{"compound": "Sn2Pb3HgSe6", "space_group": "C2/m", "method": "GGA-PBEsol", "remark": "doubtful: the cell and its end members may not have kept one structure", "E_mix (ref. Sn5HgSe6 and Pb5HgSe6, both C2/m) [meV/atom]": 3.496}